HSE06 predicts that NbTa3 in Immm, No. 71 (pressure: 8 GPa) has a calculated band-gap energy of 0.00 eV.